{"compound": "Ti3Co2Au", "space_group": "P4/mmm", "system": "gold-197 Mössbauer spectra", "method": "DFT-r2SCAN", "Au quadrupole splitting [mm/s]": -1.22, "Au-site Vzz [×10²¹ V/m²]": -11.5, "asymmetry parameter η of the Au EFG tensor": 0.00}
{"compound": "Zr2FeCo3", "space_group": "R-3m", "method": "r2SCAN+SOC", "MAE density [MJ/m³]": -0.067, "MAE [meV per magnetic atom]": -0.0090}